Calculations on La3Li3Bi4 (I-43d) with MACE-MPA-0 (machine-learned potential) yield a bulk modulus K of 41 GPa.
Calculations on Co7 Fe2 Ni3 (Cm, No. 8) with SevenNet-0 (machine-learned potential) yield a bulk modulus K of 162 GPa.
With GFN1-xTB (tight binding), we obtain for B4 Bi1 P3 (Amm2, No. 38) a bulk modulus K of 139 GPa.
With DFT-HSE06, we obtain for Nb10 Pb7 (P-31m, No. 162) a bulk modulus K of 118 GPa.
Calculations on Ca2MgO3 (P-3m1) with DFT-PBEsol yield a bulk modulus K of 126 GPa.
With SevenNet-l3i5 (machine-learned potential), we obtain for Co3PtPdNi7 (Pmmm) a bulk modulus K of 215 GPa.
With PET-MAD-S 1.6 (machine-learned potential), we obtain for Ge3 Nb1 Ru4 (Pmmm, No. 47) a bulk modulus K of 196 GPa.
With PET-MAD-S 1.6 (machine-learned potential), we obtain for Ag2PtF6 (P-3m1) (remark: doubtful: the cell is unstable against strain in DFT) a bulk modulus K of 61 GPa.
Calculations on tetragonal TiRh with DFT-r2SCAN yield a bulk modulus K of 206 GPa.
Calculations on NaICl2 (P63/mmc) with MACE-MPA-0 (machine-learned potential) yield a bulk modulus K of 12 GPa.
With DFT-r2SCAN, we obtain for C3 Hf2 O1 Sn2 (R-3m, No. 166) (external pressure of 15 GPa) a bulk modulus K of 246 GPa.
Calculations on SnZnSe2 (P3m1) with r²SCAN+D3(BJ) yield a bulk modulus K of 29 GPa.